{"formula": "an O vacancy near the interface of amorphous ZrO2 on amorphous Al2O3", "case": "2.0 Å into the amorphous ZrO2 from interface 1, at a site bonded to 3 Zr", "xc": "HSE", "remark": "one site in one model; shallow levels aren't counted; the defect moves or rebonds away from this site; a lower structure may be missing", "thermodynamically stable charge state with EF at the valence band maximum of amorphous ZrO2 [e]": 2, "most stable charge state when EF lies at the CBM of a-ZrO2 [e]": -2}